* LuHfSbO6 (P312, no. 149): TASK (remark: doubtful) orientationally averaged effective hole mass (harmonic average) 2.851 m_0
* ScInSe3 (P21/m): WC orientationally averaged effective hole mass (harmonic average) 0.360 m_0
* CdB2O4 (Cccm, no. 66): LDA (remark: doubtful) orientationally averaged effective hole mass (harmonic average) 1.628 m_0
* BeCdSi2P4 (I-4, no. 82): PBEsol orientationally averaged effective hole mass (harmonic average) 0.304 m_0, G_VRH 52.13 GPa, Hill Young's modulus E_H 130.9 GPa, single-crystal elastic constant C11 137.9 GPa, single-crystal elastic constant C12 62.51 GPa
* Mg2Pb3S3Se2 (R-3m, no. 166): r2SCAN orientationally averaged effective hole mass (harmonic average) 0.267 m_0
* Ag2Ga2S3Te (C2, no. 5): WC orientationally averaged effective hole mass (harmonic average) 0.254 m_0
* Sr2Ca2AsS2Cl (Imm2, no. 44): r²SCAN+D3(BJ)-ATM orientationally averaged effective hole mass (harmonic average) 0.491 m_0
* CdIn2SiP4 (I-42m): r²SCAN+rVV10 orientationally averaged effective hole mass (harmonic average) 0.355 m_0
* Fr2Rb3KH6 (Cm, no. 8): MGGAC orientationally averaged effective hole mass (harmonic average) 0.940 m_0
* KMgSbCl6 (P312): r2SCAN (remark: doubtful) orientationally averaged effective hole mass (harmonic average) 8.037 m_0
* Pb6ZnS2Se5 (R3m, no. 160): PBEsol orientationally averaged effective hole mass (harmonic average) 0.654 m_0
* Li3PSe4 (P-43m): revTPSS orientationally averaged effective hole mass (harmonic average) 1.724 m_0
* HgBi2F8 (C2/m, no. 12): WC (remark: doubtful: it relaxed to a cell whose proportions differ from the given one's by over 8%) orientationally averaged effective hole mass (harmonic average) 2.173 m_0, G_VRH 17.73 GPa, Hill Young's modulus E_H 49.85 GPa, S-wave velocity of the polycrystalline material 1.490 km/s, Debye temperature (elastic) 205.8 K
* Ca3SSe2 (Immm, no. 71): LDA orientationally averaged effective hole mass (harmonic average) 0.413 m_0
* CaSiAs2 (I-42d, no. 122): r2SCAN orientationally averaged effective hole mass (harmonic average) 0.320 m_0
* LiCdAlS3 (Cm, no. 8): r²SCAN+SOC orientationally averaged effective hole mass (harmonic average) 1.170 m_0
* AgCd2GaSe4 (I-4, no. 82): PBEsol (remark: doubtful: the gap is so narrow that the bands may be inverted) orientationally averaged effective hole mass (harmonic average) 0.085 m_0
* Cu2ZnHfS4 (I-42m, no. 121): rSCAN (remark: doubtful) orientationally averaged effective hole mass (harmonic average) 1.797 m_0
* Te2P2Se (R-3m): rev-vdW-DF2 (remark: doubtful: the gap is so narrow that the bands may be inverted) orientationally averaged effective hole mass (harmonic average) 0.185 m_0
* BeOsGe (I4mm): TM (remark: doubtful) orientationally averaged effective hole mass (harmonic average) 0.273 m_0
* Ba2La2O2SeS2 (C2/m): PBEsol (remark: doubtful: two programs disagree under PBEsol) orientationally averaged effective hole mass (harmonic average) 1.825 m_0
* Al5P2Sb3 (I-4m2): PBEsol orientationally averaged effective hole mass (harmonic average) 0.225 m_0, G_VRH 33.87 GPa, Hill Young's modulus E_H 86.43 GPa, single-crystal elastic constant C11 117.4 GPa, single-crystal elastic constant C12 28.22 GPa
* CsPbGaCl6 (P312, no. 149): PBEsol (remark: doubtful) orientationally averaged effective hole mass (harmonic average) 6.309 m_0
* GePbSi3C4Sn (P1, no. 1): PBEsol orientationally averaged effective hole mass (harmonic average) 0.317 m_0, G_VRH 97.75 GPa, Hill Young's modulus E_H 238.3 GPa, Γ-point frequency of the computational cell's topmost phonon branch 775.0 cm-1, ΔE_mix vs. I-4 GeSi4C4Sn and I-4 GePb4C4Sn 19.67 meV per atom, VRH Poisson's ratio 0.219